Simulation summary

compound & symmetry & system & theory & remark & result \\
\hline
Mg$_3$Rh$_2$Sb$_4$ & R3 & - & r2SCAN+rVV10 & - & formation energy -0.45 eV per atom \\
GaGeF7 & C2221 & - & r2SCAN+rVV10 & - & computed band gap 5.47 eV \\
Li$_4$O$_3$ & P$\bar{1}$ & - & the learned potential PET-MAD, at its own relaxed structure and not DFT's & - & volume in a learned potential, at its own relaxed structure 8.45 Å³ per atom; formation energy in a learned potential, at its own relaxed structures -1.676 eV per atom; energy above rivals in a learned potential, at its own relaxed structures 61 meV per atom \\
Ba$_5$LaRu$_2$Nb$_8$O$_{30}$ & P4/m & - & r2SCAN & - & density 5.95 g/cm³; energy above competing phases 27 meV/atom; cohesive energy 6.47 eV/atom; states at Fermi level 0.07 per eV per atom \\
Pd3InAs3 & Cm & - & r2SCAN+rVV10 & - & volume 18.1 Å³ per atom \\
TiAg$_5$Hg & P4mm & - & r2SCAN & the magnetic order is undecided & largest atomic moment 1.10 μB; magnetisation 0.09 T; size of the spin polarisation at Fermi level 14 %; lead of parallel spins over the best other order -1 meV per magnetic atom \\
Mg2SiO4 & P-3m1 & - & an optimally tuned hybrid (PBE-based) & - & computed excess of the least direct gap over the band gap, by the optimally tuned hybrid 0.00 eV; tuned share of exact exchange at short range 36.1 %; spread of the Wannier function that it's tuned on 0.84 Å² \\
Ge$_2$TaSe$_4$ & P$\bar{3}$m1 & - & r2SCAN+rVV10 & - & formation energy -0.51 eV per atom \\
rock-salt MgSe & Fm-3m & - & the RPA on two polymorphs & - & correction by the RPA to the energy above the start 0.0 meV per atom; energy above the start by the RPA 0.0 meV per atom \\
K$_3$LaBi$_2$Se$_6$ & C2/m & light: 520, lifetime: 1, gap: HSE06, bands: semilocal & AMSET (on r2SCAN's bands) & - & mobility of electrons in the cell 4.7 cm²/(V s); mobility of holes in the cell 4.9 cm²/(V s) \\
Ru$_3$AlSb$_4$ & R$\bar{3}$m & - & r2SCAN+rVV10 & - & volume 19.2 Å³ per atom \\
PaNiSn & F$\bar{4}$3m & (100)-oriented surface & r2SCAN & - & surface energy 1.45 J/m² \\
Hg2S2O7 & P2 & (10-1) surface & r2SCAN & - & surface energy 0.13 J/m² \\
BaSr$_3$Pt$_5$ & Cmcm & - & PET-MAD, harmonic, on a structure that the potential relaxed and DFT didn't & - & lowest optical phonon at Γ (negative if imaginary) by a learned potential 21 cm⁻¹; highest phonon at Γ without the LO shift by a learned potential 165 cm⁻¹; lowest phonon among the waves that double the cell (negative if imaginary) by a learned potential 12 cm⁻¹; most imaginary phonon (negative, or 0 if there is none) by a learned potential 0 cm⁻¹; top of the phonon spectrum by a learned potential 171 cm⁻¹; mean phonon frequency by a learned potential 97 cm⁻¹ \\
Ta$_3$N$_4$ & Pnma & - & r2SCAN & - & volume 10.3 Å³ per atom \\
SrLa & P-3 & no spin & r2SCAN & - & density 4.02 g/cm³; cohesive energy 2.85 eV/atom; states at Fermi level 1.529 per eV per atom \\